Compound, Symmetry, Functional, Result
CrMnO4, Cmcm, r²SCAN+U, minimum chromium–oxygen bond distance d_min 1.62 Å; minimum manganese–oxygen bond distance d_min 2.08 Å
InBaP, P3m1, r²SCAN+rVV10, minimum indium–phosphorus bond distance d_min 2.76 Å; minimum barium–phosphorus bond distance d_min 3.15 Å
AgRbTe, Pmma, r²SCAN+rVV10, minimum silver–tellurium bond distance d_min 2.65 Å; minimum rubidium–silver bond distance d_min 3.74 Å
CrSr3N4, Pbca, DFT (r2SCAN), minimum chromium–nitrogen bond distance d_min 1.72 Å; minimum strontium–nitrogen bond distance d_min 2.50 Å
Zn5Au4Rh, P4/mmm, DFT (r2SCAN), minimum rhodium–zinc bond distance d_min 2.59 Å; minimum gold–zinc bond distance d_min 2.73 Å
LuRb3Sb2O6, P-3m1, DFT (r2SCAN), minimum antimony–oxygen bond distance d_min 1.94 Å; minimum lutetium–oxygen bond distance d_min 2.23 Å; minimum rubidium–oxygen bond distance d_min 3.00 Å
RuHg2RbBr8, P-1, r²SCAN+rVV10, minimum ruthenium–bromine bond distance d_min 2.49 Å; minimum mercury–bromine bond distance d_min 2.54 Å; minimum rubidium–bromine bond distance d_min 3.48 Å
Al4Sr7Si9, Fmm2, DFT (r2SCAN), Si–Si nearest-neighbor distance 2.39 Å; minimum aluminum–silicon bond distance d_min 2.40 Å; minimum strontium–silicon bond distance d_min 3.12 Å
BiCe2Tl3S6, C2/m, r²SCAN+rVV10, minimum bismuth–sulfur bond distance d_min 2.84 Å; minimum cerium–sulfur bond distance d_min 2.86 Å; minimum thallium–sulfur bond distance d_min 3.22 Å
InMnY3S7, P63, DFT (r2SCAN), minimum indium–sulfur bond distance d_min 2.40 Å; minimum manganese–sulfur bond distance d_min 2.50 Å; minimum yttrium–sulfur bond distance d_min 2.73 Å
Ga3Fe3Mn2, Pmmm, DFT (r2SCAN), minimum iron–gallium bond distance d_min 2.58 Å; Fe–Fe nearest-neighbor distance 2.59 Å; minimum manganese–gallium bond distance d_min 2.59 Å
C12H12Br2CdN2O2, P-1, r²SCAN+rVV10, minimum hydrogen–carbon bond distance d_min 1.08 Å; minimum nitrogen–carbon bond distance d_min 1.29 Å; minimum carbon–oxygen bond distance d_min 1.35 Å; C–C nearest-neighbor distance 1.38 Å; minimum nitrogen–cadmium bond distance d_min 2.49 Å; minimum cadmium–bromine bond distance d_min 2.72 Å
InSbO3, R-3, r²SCAN+rVV10, minimum antimony–oxygen bond distance d_min 1.98 Å; minimum indium–oxygen bond distance d_min 2.16 Å
PtSr2, Pnnm, DFT (r2SCAN), minimum strontium–platinum bond distance d_min 3.02 Å
SnLiNa2Br6, R3, r²SCAN+rVV10, minimum lithium–bromine bond distance d_min 2.68 Å; minimum tin–bromine bond distance d_min 2.76 Å; minimum sodium–bromine bond distance d_min 2.89 Å
NiLa2P, Cmcm, r²SCAN+rVV10, Ni–Ni nearest-neighbor distance 2.40 Å; minimum lanthanum–phosphorus bond distance d_min 2.92 Å
Sr2Ag3Zn5, P-4m2, DFT (r2SCAN), Zn–Zn nearest-neighbor distance 2.55 Å; minimum silver–zinc bond distance d_min 2.63 Å; Ag–Ag nearest-neighbor distance 2.73 Å; minimum strontium–silver bond distance d_min 3.32 Å
C12H8S4, P-1, r²SCAN+rVV10, minimum carbon–hydrogen bond distance d_min 1.08 Å; C–C nearest-neighbor distance 1.39 Å; minimum carbon–sulfur bond distance d_min 1.77 Å
Tl2USnSe4, P2/m, r²SCAN+rVV10, minimum uranium–selenium bond distance d_min 2.80 Å; minimum tin–selenium bond distance d_min 2.97 Å; minimum thallium–selenium bond distance d_min 3.23 Å
epsilon-Yb2S3, -, DFT (r2SCAN), minimum ytterbium–sulfur bond distance d_min 2.68 Å
Sc6Ge2PTe3, C2/m, DFT (r2SCAN), minimum scandium–phosphorus bond distance d_min 2.69 Å; minimum scandium–germanium bond distance d_min 2.71 Å; minimum scandium–tellurium bond distance d_min 2.98 Å
Ni2CuB2, P4/mbm, DFT (r2SCAN), B–B nearest-neighbor distance 1.87 Å; minimum nickel–boron bond distance d_min 2.10 Å; minimum copper–boron bond distance d_min 2.22 Å
TiLiCs2Sb2, Ibam, r²SCAN+rVV10, minimum titanium–antimony bond distance d_min 2.76 Å; minimum lithium–antimony bond distance d_min 2.94 Å; minimum cesium–antimony bond distance d_min 3.81 Å
Ba2Ge2Si, C2/m, DFT (r2SCAN), minimum germanium–silicon bond distance d_min 2.35 Å; Ge–Ge nearest-neighbor distance 2.54 Å; minimum barium–germanium bond distance d_min 3.37 Å